Calculated properties

Crystal, Symmetry, System, Functional, Remark, Result
rhombohedral Sr4N2BrI, R-3m, "neutral Sr vacancy (site 1 of 2), periodic cell with 32 atoms", r2SCAN+D4, -, net spin moment of the cell 2 μB; largest spin moment on one atom 0.614 μB
hexagonal yttrium fluoroselenide, P6_3/mmc, -, DD-r2SCANH, -, theoretical widest gap near the Fermi level 3.275 eV; theoretical gap between filled and empty levels 3.275 eV
tetragonal InPt8, I4/mmm, "(001) surface plane, film 3.9 angstroms in thickness", HSE, -, theoretical band gap 0.00 eV
orthorhombic ordered ZrS1.5Se0.5, Pmn2_1, "2D sheet, 1-layer slab", r2SCAN+D3(BJ), -, electron affinity 5.26 eV
orthorhombic Pt3Nb2, Immm, "(001) surface plane, film 14.2 angstroms in thickness", HSE, doubtful: it includes the strain energy of another functional's geometry, surface energy 2.78 J/m2
MgPbSSe, P-6m2, -, GGA-PBEsol, -, mean electron mass 0.69 m_e
Ga2TeSe, P-6m2, "Sb substituting for Te, 1 in 8", LDA, doubtful: it includes the strain energy of another functional's geometry, substitution energy 1.10 eV
hexagonal BiBaLi, P6_3/mmc, "(11-20) surface plane, film 7.5 angstroms in thickness", mBEEF, -, ionization energy 3.45 eV